First-principles data

[HSE] Pd3NiSb8 (space group R-3): theoretical band gap = 0.00 eV
[HSE] Y2GaTe (space group Cmcm), (001) surface, 6.2 Å film: theoretical band gap = 0.00 eV
[TASK] YAu₂Ga₂ (space group I4/mmm), neutral antisite Y on the Ga sublattice, 25 atoms/cell: D(E) averaged from about 0.4 eV below to about 0.4 eV above EF = 0.376 states/eV per atom
[GGA-PBEsol] (001)-oriented TiGaAl surface (space group I4₁/amd), 18.0 Å slab: D(E) averaged from about 0.2 eV below to about 0.2 eV above EF = 0.451 states/eV per atom
[WC] Li₂ZnSi (space group P3̄m1), substitutional Ga impurity at the Zn site, 1 of 18 replaced: D(E) averaged from about 0.4 eV below to about 0.4 eV above EF = 0.083 states/eV per atom
[WC] (111)-oriented Na₂PdH₆ surface (space group Fm3̄m), 4.2 Å slab: ionisation energy = 5.66 eV
[DD-r2SCANH] CaV₂O₅ (space group P2₁/m), substitutional Co impurity at the Ca site, 1 of 4 replaced: theoretical largest eigenvalue gap in the neighborhood of the Fermi level = 2.789 eV, theoretical energy gap between occupied and unoccupied states = 2.789 eV, total magnetization of the cell = 3 Bohr magnetons, largest local magnetic moment (spin contribution) = 2.678 Bohr magnetons
[HSE] Nb₁₃Au₃ (space group Pmmm), neutral Au vacancy (site 1 of 2), 32 atoms/cell: D(E) averaged from about 0.4 eV below to about 0.4 eV above EF = 0.844 states/eV per atom